According to r²SCAN, WNiCuAl (#216) has a single-crystal elastic constant C44 of 94.16 GPa and a Poisson's ratio νH in the Hill approximation of 0.407.

According to SevenNet-l3i5 (machine-learned potential), Sr2Au (I4/mmm) has a single-crystal elastic constant C44 of 11.64 GPa, a Poisson's ratio νH in the Hill approximation of 0.278, a longitudinal sound speed in the polycrystalline material of 2.790 km/s, a polycrystalline transverse sound velocity of 1.547 km/s and a Debye temperature derived from elastic moduli of 154.5 K.

At the SevenNet-l3i5 (machine-learned potential) level, RbClF2 (R-3m) (remark: doubtful: it relaxed to a cell whose proportions differ from the given one's by over 8%) shows a single-crystal elastic constant C44 of 0.68 GPa and a Poisson's ratio νH in the Hill approximation of 0.383.

According to Stillinger-Weber (force field), CdHg6S7 (R3m) has a single-crystal elastic constant C44 of 23.61 GPa, a Poisson's ratio νH in the Hill approximation of 0.328, a longitudinal sound speed in the polycrystalline material of 3.752 km/s, a polycrystalline transverse sound velocity of 1.901 km/s and a Debye temperature derived from elastic moduli of 216.7 K.

According to PET-OMat-S (machine-learned potential), HfTaZn2 (#123) has a single-crystal elastic constant C44 of 91.46 GPa, a Poisson's ratio νH in the Hill approximation of 0.320, a longitudinal sound speed in the polycrystalline material of 4.018 km/s, a polycrystalline transverse sound velocity of 2.067 km/s and a Debye temperature derived from elastic moduli of 267.7 K.

At the SevenNet-0 (machine-learned potential) level, NaBaAgSnSe4 (#82) shows a single-crystal elastic constant C44 of 8.09 GPa, a Poisson's ratio νH in the Hill approximation of 0.395, a longitudinal sound speed in the polycrystalline material of 2.680 km/s, a polycrystalline transverse sound velocity of 1.116 km/s and a Debye temperature derived from elastic moduli of 121.0 K.

At the PET-OMAD-S (machine-learned potential) level, TaCuGa2 (#123) shows a single-crystal elastic constant C44 of 71.71 GPa, a Poisson's ratio νH in the Hill approximation of 0.296, a longitudinal sound speed in the polycrystalline material of 4.525 km/s, a polycrystalline transverse sound velocity of 2.435 km/s and a Debye temperature derived from elastic moduli of 332.3 K.

According to PBEsol, Zn2Pt5Cu (#139) has a single-crystal elastic constant C44 of 106.3 GPa, a Poisson's ratio νH in the Hill approximation of 0.344, a longitudinal sound speed in the polycrystalline material of 4.441 km/s, a polycrystalline transverse sound velocity of 2.168 km/s and a Debye temperature derived from elastic moduli of 299.8 K.

According to PBEsol, Sc3In2AgSe8 (#160) has a single-crystal elastic constant C44 of 13.31 GPa, a Poisson's ratio νH in the Hill approximation of 0.371, a longitudinal sound speed in the polycrystalline material of 4.012 km/s, a polycrystalline transverse sound velocity of 1.818 km/s and a Debye temperature derived from elastic moduli of 208.7 K.

At the PET-OMat-S (machine-learned potential) level, LiGaSe2 (LGSe) (#156) shows a single-crystal elastic constant C44 of 7.64 GPa, a Poisson's ratio νH in the Hill approximation of 0.298, a longitudinal sound speed in the polycrystalline material of 3.443 km/s, a polycrystalline transverse sound velocity of 1.845 km/s and a Debye temperature derived from elastic moduli of 212.2 K.

According to PET-OMat-S (machine-learned potential), HfTiNbSn (#99) has a single-crystal elastic constant C44 of 65.95 GPa, a Poisson's ratio νH in the Hill approximation of 0.324, a longitudinal sound speed in the polycrystalline material of 4.430 km/s, a polycrystalline transverse sound velocity of 2.262 km/s and a Debye temperature derived from elastic moduli of 279.2 K.

At the PET-OMat-S (machine-learned potential) level, Cs4STe (R-3m) shows a single-crystal elastic constant C44 of 5.79 GPa, a Poisson's ratio νH in the Hill approximation of 0.348, a longitudinal sound speed in the polycrystalline material of 2.153 km/s, a polycrystalline transverse sound velocity of 1.041 km/s and a Debye temperature derived from elastic moduli of 92.43 K.

At the MACE-MPA-0 (machine-learned potential) level, SrMgPd2 (R-3m) shows a single-crystal elastic constant C44 of 19.34 GPa, a Poisson's ratio νH in the Hill approximation of 0.281, a longitudinal sound speed in the polycrystalline material of 3.682 km/s, a polycrystalline transverse sound velocity of 2.032 km/s and a Debye temperature derived from elastic moduli of 234.6 K.

According to SevenNet-0 (machine-learned potential), CsPbO6I (P312) has a single-crystal elastic constant C44 of 8.36 GPa, a Poisson's ratio νH in the Hill approximation of 0.285, a longitudinal sound speed in the polycrystalline material of 3.101 km/s, a polycrystalline transverse sound velocity of 1.701 km/s and a Debye temperature derived from elastic moduli of 206.6 K.

At the PBEsol level, Cs2CdSnCl6 (#225) shows a single-crystal elastic constant C44 of 8.38 GPa, a Poisson's ratio νH in the Hill approximation of 0.324, a longitudinal sound speed in the polycrystalline material of 3.518 km/s, a polycrystalline transverse sound velocity of 1.794 km/s and a Debye temperature derived from elastic moduli of 190.9 K.

According to LDA, GaIn2As2Sb (I-4m2) has a single-crystal elastic constant C44 of 35.57 GPa, a Poisson's ratio νH in the Hill approximation of 0.296, a HV (empirical estimate) of 4.216 GPa, a longitudinal sound speed in the polycrystalline material of 4.086 km/s, a polycrystalline transverse sound velocity of 2.198 km/s and a Debye temperature derived from elastic moduli of 242.5 K.

At the PBEsol level, Lu2NiZn (#225) shows a single-crystal elastic constant C44 of 45.20 GPa, an unscreened plasma energy averaged over polarisation directions of 4.496 eV, an orientationally averaged ρλ figure of merit of 13.64 10⁻¹⁶ Ω m², a Poisson's ratio νH in the Hill approximation of 0.298, a longitudinal sound speed in the polycrystalline material of 3.715 km/s and a polycrystalline transverse sound velocity of 1.993 km/s.

According to PBEsol, CaTiO3 (R-3) has a single-crystal elastic constant C44 of 58.89 GPa, a Γ-point frequency of the computational cell's topmost phonon branch of 692.4 cm^-1, a Poisson's ratio νH in the Hill approximation of 0.312, a longitudinal sound speed in the polycrystalline material of 7.829 km/s, a polycrystalline transverse sound velocity of 4.088 km/s and a Debye temperature derived from elastic moduli of 595.7 K. As measured, CaTiO3 (Pnma) has a Debye temperature of 750 K. As measured, CaTiO3 (perovskite, Pnma) has a Poisson's ratio of 0.25, a longitudinal speed of sound of 8.84 km/s (isotropic aggregate value) and a transverse speed of sound of 5.07 km/s (isotropic aggregate value).

At the MACE-MPA-0 (machine-learned potential) level, LaIrCoO6 (#149) shows a single-crystal elastic constant C44 of 42.00 GPa, a Poisson's ratio νH in the Hill approximation of 0.356, a longitudinal sound speed in the polycrystalline material of 4.947 km/s, a polycrystalline transverse sound velocity of 2.341 km/s and a Debye temperature derived from elastic moduli of 332.5 K.

According to PET-OMat-S (machine-learned potential), Zr4AlSn (#97) has a single-crystal elastic constant C44 of 79.10 GPa, a Poisson's ratio νH in the Hill approximation of 0.254, a longitudinal sound speed in the polycrystalline material of 5.316 km/s, a polycrystalline transverse sound velocity of 3.054 km/s and a Debye temperature derived from elastic moduli of 360.3 K.

At the PET-OMat-S (machine-learned potential) level, In4Al2As3Bi3 (#156) shows a single-crystal elastic constant C44 of 12.60 GPa, a Poisson's ratio νH in the Hill approximation of 0.334, a longitudinal sound speed in the polycrystalline material of 3.141 km/s, a polycrystalline transverse sound velocity of 1.568 km/s and a Debye temperature derived from elastic moduli of 164.2 K.

At the PET-OMAD-S (machine-learned potential) level, InGa2Sb3 (#186) shows a single-crystal elastic constant C44 of 19.61 GPa, a Poisson's ratio νH in the Hill approximation of 0.284, a HV (empirical estimate) of 3.430 GPa, a longitudinal sound speed in the polycrystalline material of 3.662 km/s, a polycrystalline transverse sound velocity of 2.010 km/s and a Debye temperature derived from elastic moduli of 213.5 K.

At the MACE-MPA-0 (machine-learned potential) level, Ca2NbO3 (#12) shows a single-crystal elastic constant C44 of 91.04 GPa, a Γ-point frequency of the computational cell's topmost phonon branch of 479.5 cm^-1, a Poisson's ratio νH in the Hill approximation of 0.281, a longitudinal sound speed in the polycrystalline material of 7.346 km/s, a polycrystalline transverse sound velocity of 4.057 km/s and a Debye temperature derived from elastic moduli of 576.6 K.

At the HSE12s level, Gd3GaO (#221) (remark: not the ground state) shows a single-crystal elastic constant C44 of 24.89 GPa, a maximum local spin moment of 7.184 Bohr magnetons, a Poisson's ratio νH in the Hill approximation of 0.344, a longitudinal sound speed in the polycrystalline material of 3.727 km/s, a polycrystalline transverse sound velocity of 1.815 km/s and a Debye temperature derived from elastic moduli of 217.0 K.

At the HSE06 level, MnCoSi4 (#123) shows a single-crystal elastic constant C44 of 135.1 GPa and a maximum local spin moment of 0.925 Bohr magnetons.

At the PET-OMat-S (machine-learned potential) level, Ca2LaCu (#99) shows a single-crystal elastic constant C44 of 15.05 GPa, a Poisson's ratio νH in the Hill approximation of 0.281, a longitudinal sound speed in the polycrystalline material of 3.430 km/s, a polycrystalline transverse sound velocity of 1.892 km/s and a Debye temperature derived from elastic moduli of 197.2 K.

According to PET-MAD-S 1.6 (machine-learned potential), Ti6Zn2C (#123) has a single-crystal elastic constant C44 of 58.46 GPa, a Poisson's ratio νH in the Hill approximation of 0.304, a longitudinal sound speed in the polycrystalline material of 6.087 km/s, a polycrystalline transverse sound velocity of 3.227 km/s and a Debye temperature derived from elastic moduli of 435.3 K.

According to HSE06, ZrTaRh2 (#123) has a single-crystal elastic constant C44 of 53.60 GPa.

According to PET-OMat-S (machine-learned potential), HfTaNi6 (#187) has a single-crystal elastic constant C44 of 72.07 GPa, a Poisson's ratio νH in the Hill approximation of 0.314, a longitudinal sound speed in the polycrystalline material of 5.228 km/s, a polycrystalline transverse sound velocity of 2.724 km/s and a Debye temperature derived from elastic moduli of 390.7 K.

According to PBEsol, VGaF6 (#148) has a single-crystal elastic constant C44 of 58.98 GPa, a maximum local spin moment of 1.616 Bohr magnetons, a Poisson's ratio νH in the Hill approximation of 0.077, a longitudinal sound speed in the polycrystalline material of 4.632 km/s, a polycrystalline transverse sound velocity of 3.136 km/s and a Debye temperature derived from elastic moduli of 442.8 K.

At the PET-MAD-S 1.6 (machine-learned potential) level, CaSnTeO6 (P312) shows a single-crystal elastic constant C44 of 45.80 GPa, a Poisson's ratio νH in the Hill approximation of 0.277, a longitudinal sound speed in the polycrystalline material of 5.832 km/s, a polycrystalline transverse sound velocity of 3.239 km/s and a Debye temperature derived from elastic moduli of 451.0 K.

According to SevenNet-0 (machine-learned potential), RbYIn2Cl6 (#146) has a single-crystal elastic constant C44 of 4.53 GPa, a Poisson's ratio νH in the Hill approximation of 0.426, a longitudinal sound speed in the polycrystalline material of 2.613 km/s, a polycrystalline transverse sound velocity of 0.940 km/s and a Debye temperature derived from elastic moduli of 97.28 K.